DFT results

isolated Ir adatom at an Co-alloyed A-type step edge on Ir(111) (Co in alternate edge sites)
functional: r²SCAN+rVV10
remark: the adatom is metastable, as it's lower once it enters or rearranges the surface; the added element's arrangement is assumed
energy at the step's foot relative to the terrace: -1.576 eV

isolated Rh adatom at an Ni-alloyed A-type step edge on Rh(111) (Ni in alternate edge sites)
functional: PBEsol
remark: the added element's arrangement is assumed
energy at the step's foot relative to the terrace: -1.191 eV

stepped Cu(100) surface with a single Ti adatom at a close-packed step
functional: PBEsol
energy at the step's foot relative to the terrace: -0.702 eV

stepped Mo(110) surface with a single Mg adatom at a close-packed step
functional: RPBE
energy at the step's foot relative to the terrace: -0.574 eV

a single Au adatom at an A step (with a square microfacet) of Al(111)
functional: RPBE
energy at the step's foot relative to the terrace: -0.564 eV

a single Al adatom at a B step (with a triangular microfacet) of Co(0001)
functional: r²SCAN+rVV10
energy at the step's foot relative to the terrace: -0.632 eV

single Ru adatom at the triangular-microfacet B-type step edge of Ru(0001), Cu-substituted at every third edge site
functional: r²SCAN+rVV10
remark: the program warned about an electronic state; functionals disagree on its spin; the slab's magnetism may be an artefact; the added element's arrangement is assumed
energy at the step's foot relative to the terrace: -0.624 eV

stepped W(110) surface with a single Ag adatom at a close-packed step
functional: RPBE
energy at the step's foot relative to the terrace: -0.228 eV

stepped Ta(110) surface with a single Mo adatom at a close-packed step
functional: RPBE
energy at the step's foot relative to the terrace: -1.054 eV